| crystal | space group | case | method | remark | VBM depth below vacuum [eV] |
|---|---|---|---|---|---|
| LaVN2F2 | Imma | (110) surface, 10.7 Å film | PBEsol | - | 5.47 |
| Cs2GeCl6 | - | (111)-oriented slab, ~11 Å thick, outermost Cs replaced by Li | LDA | - | 7.82 |
| Sb2SeTe2 | #8 | nanosheet, 1-layer slab | rev-vdW-DF2 | doubtful | 5.35 |
| MgZn2O3 | - | (010) film, about 15 Å thick ({110} on the underlying cubic axes), with Co for the outermost Zn | PBE | - | 5.03 |
| Pb5SeTe4(11-20) surface | #166 | 9.0 Å thick layer | HSEsol | - | 5.12 |
| Cd4SeTe3(010) surface | #8 | 6.9 Å thick layer | PBE | - | 5.52 |
| La2WO6(11-20) surface | #148 | 9.6 Å thick layer | PBE | - | 5.80 |
| KCaCO3F | P-6m2 | (11-20) surface, 5.2 Å film | vdW-DF2 | - | 5.79 |
| Lu2O3(0001) surface | #164 | 11.3 Å thick layer | PBEsol | - | 6.72 |
| orthorhombic ZnGeN2(100) surface | - | 10.8 Å thick layer | LDA | - | 5.75 |
| Ta2O5(100) surface | #65 | 9.7 Å thick layer | PBE | - | 6.13 |
| beta-GaAlO3(100) surface | - | 17.7 Å thick layer | PBE0@PBE | - | 8.59 |